First-principles data

HISS gives a Sc-on-Si substitution in 4H-SiC (k configuration on the Si sublattice, M(q = 0) = 1 μ_B, M(q = -1) = 0 μ_B) (remark: such values missed their lab check) a vertical emission energy for radiative electron capture at charge state 0 of 2.45 eV, a vertical optical transition energy for electron ionization at q = -1 of 3.46 eV, a vertical luminescence energy for valence-band hole capture, initial defect charge -1 of 0.22 eV and a vertical optical ionization energy, hole to the valence band, initial charge state 0 of 1.23 eV.

hybrid DFT (HSE06) gives a Zr vacancy in m-ZrO2 (M_tot = 1 μ_B at q = -3, M_tot = 0 μ_B at q = -4) (remark: one charge is never the lowest (negative U); the host also self-traps holes; such energies were too low in their lab check) a vertical luminescence energy for valence-band hole capture, initial defect charge -4 of 0.47 eV and a vertical optical ionization energy, hole to the valence band, initial charge state -3 of 3.46 eV.

HISS predicts that a Nb-on-Hf substitution in monoclinic HfO2 in P21/c (M_tot = 0 μ_B at q = +1, M_tot = 1 μ_B at q = 0) (remark: such values missed their lab check) has a vertical emission energy for radiative electron capture at charge state +1 of 1.43 eV and a vertical optical transition energy for electron ionization at q = 0 of 3.45 eV.

hybrid DFT (HSE06) gives a Zn-on-Si substitution in α-quartz SiO2 (N↑ − N↓ equivalent to 1 μB at q = +1 and 0 μB at q = 0, higher-lying local minimum at q = +1) (remark: it has rearranged away from the named sites; the same atoms are lower as another defect; such energies were too low in their lab check) a vertical emission energy for radiative electron capture at charge state +1 of 5.33 eV and a vertical optical ionization energy, hole to the valence band, initial charge state +1 of 2.49 eV.

DD-r²SCAN predicts that interstitial O in alpha-Al2O3 in R-3c (net spin 1 μB at charge +1 and 0 μB at charge 0) (remark: such values missed their lab check) has a vertical emission energy for radiative electron capture at charge state +1 of 6.03 eV, a vertical optical transition energy for electron ionization at q = 0 of 9.72 eV, a vertical luminescence energy for valence-band hole capture, initial defect charge 0 of 0.43 eV and a vertical optical ionization energy, hole to the valence band, initial charge state +1 of 4.11 eV.

DD-r²SCAN gives a pair made of an O vacancy and Ga on the Zn site in InGaZnO4 in P2/m (cation-ordered model, O sublattice site surrounded by 2 Ga + 2 Zn at 1.99 Å on average, spin moment 1 μB at charge +2 and 0 μB at charge +1, higher-energy local minimum at charge +2) (remark: one charge is never the lowest (negative U); the pair isn't bound at some charges; such values missed their lab check) a vertical emission energy for radiative electron capture at charge state +2 of 0.57 eV, a vertical optical transition energy for electron ionization at q = +1 of 3.13 eV, a vertical luminescence energy for valence-band hole capture, initial defect charge +1 of 0.95 eV and a vertical optical ionization energy, hole to the valence band, initial charge state +2 of 3.51 eV.

HISS predicts that substitutional Ni in diamond (C) (M_tot = 1 μ_B at q = +1, M_tot = 2 μ_B at q = 0) (remark: the spin is unsure; such values missed their lab check) has a vertical emission energy for radiative electron capture at charge state +1 of 4.23 eV, a vertical optical transition energy for electron ionization at q = 0 of 4.69 eV, a vertical luminescence energy for valence-band hole capture, initial defect charge 0 of 1.33 eV and a vertical optical ionization energy, hole to the valence band, initial charge state +1 of 1.79 eV.

DFT (r2SCAN) predicts that a pair made of a vacancy and substitutional Bi in Ge (M_tot = 2 μ_B at q = -1, M_tot = 1 μ_B at q = -2) (remark: the spin is unsure; depends on the cell's size; such energies were too low in their lab check) has a vertical emission energy for radiative electron capture at charge state -1 of 0.17 eV, a vertical optical transition energy for electron ionization at q = -2 of 0.21 eV, a vertical luminescence energy for valence-band hole capture, initial defect charge -2 of 0.23 eV and a vertical optical ionization energy, hole to the valence band, initial charge state -1 of 0.28 eV.

DFT (r2SCAN) gives substitutional S in Si (M_tot = 1 μ_B at q = +1, M_tot = 0 μ_B at q = 0) (remark: such energies were too low in their lab check) a vertical emission energy for radiative electron capture at charge state +1 of 0.18 eV, a vertical optical transition energy for electron ionization at q = 0 of 0.21 eV, a vertical luminescence energy for valence-band hole capture, initial defect charge 0 of 0.56 eV and a vertical optical ionization energy, hole to the valence band, initial charge state +1 of 0.60 eV.

hybrid DFT (HSE06) predicts that N on the Si site in β-Si3N4 (M_tot = 0 μ_B at q = -1, M_tot = 1 μ_B at q = -2) (remark: such energies were too low in their lab check) has a vertical emission energy for radiative electron capture at charge state -1 of 1.71 eV, a vertical optical transition energy for electron ionization at q = -2 of 3.88 eV, a vertical luminescence energy for valence-band hole capture, initial defect charge -2 of 1.89 eV and a vertical optical ionization energy, hole to the valence band, initial charge state -1 of 4.06 eV.

HISS predicts that As on O's site in β-Ga2O3 in C2/m (on the O site with 3 Ga neighbours at a mean 1.87 Å, net spin 1 μB at charge +2 and 0 μB at charge +1, in a metastable form at charge +2) (remark: one charge is never the lowest (negative U); such values missed their lab check) has a vertical emission energy for radiative electron capture at charge state +2 of 2.29 eV and a vertical optical transition energy for electron ionization at q = +1 of 4.81 eV.

HISS gives a Re-on-Si substitution in zinc-blende SiGe in F-43m (ordered alloy, total magnetic moment 1 μB for q = 0 and 0 μB for q = -1) (remark: such values missed their lab check) a vertical emission energy for radiative electron capture at charge state 0 of 0.61 eV, a vertical optical transition energy for electron ionization at q = -1 of 0.71 eV, a vertical luminescence energy for valence-band hole capture, initial defect charge -1 of 0.64 eV and a vertical optical ionization energy, hole to the valence band, initial charge state 0 of 0.74 eV.

hybrid DFT (HSE06) gives an Au-on-Ga substitution in GaP (M_tot = 1 μ_B at q = -1, M_tot = 0 μ_B at q = -2) (remark: such energies were too low in their lab check) a vertical emission energy for radiative electron capture at charge state -1 of 1.09 eV, a vertical optical transition energy for electron ionization at q = -2 of 1.39 eV, a vertical luminescence energy for valence-band hole capture, initial defect charge -2 of 0.87 eV and a vertical optical ionization energy, hole to the valence band, initial charge state -1 of 1.16 eV.

HISS gives Ga on N's site in wurtzite GaN in P63mc (net spin 1 μB at charge +3 and 2 μB at charge +2, in a metastable form at charge +2) (remark: one charge is never the lowest (negative U); such values missed their lab check) a vertical emission energy for radiative electron capture at charge state +3 of 1.10 eV, a vertical optical transition energy for electron ionization at q = +2 of 3.67 eV, a vertical luminescence energy for valence-band hole capture, initial defect charge +2 of 0.39 eV and a vertical optical ionization energy, hole to the valence band, initial charge state +3 of 2.96 eV.

HISS gives a Si vacancy in HfSiO4 in I41/amd (N↑ − N↓ equivalent to 1 μB at q = -1 and 2 μB at q = -2, higher-lying local minimum at q = -2) (remark: one charge is never the lowest (negative U); a lower electronic state was found; such values missed their lab check) a vertical emission energy for radiative electron capture at charge state -1 of 0.24 eV, a vertical optical transition energy for electron ionization at q = -2 of 2.57 eV, a vertical luminescence energy for valence-band hole capture, initial defect charge -2 of 5.64 eV and a vertical optical ionization energy, hole to the valence band, initial charge state -1 of 7.97 eV.

hybrid DFT (HSE06) gives Ge on N's site in wurtzite AlN in P63mc (net spin 2 μB at charge +1 and 1 μB at charge 0) (remark: such energies were too low in their lab check) a vertical emission energy for radiative electron capture at charge state +1 of 2.46 eV, a vertical optical transition energy for electron ionization at q = 0 of 4.03 eV, a vertical luminescence energy for valence-band hole capture, initial defect charge 0 of 1.57 eV and a vertical optical ionization energy, hole to the valence band, initial charge state +1 of 3.13 eV.

HISS predicts that Bi on In's site in bixbyite In2O3 in Ia-3 (on the In site with 6 O neighbours at a mean 2.19 Å, net spin 1 μB at charge +1 and 0 μB at charge 0) (remark: such values missed their lab check) has a vertical emission energy for radiative electron capture at charge state +1 of 0.47 eV and a vertical optical transition energy for electron ionization at q = 0 of 2.30 eV.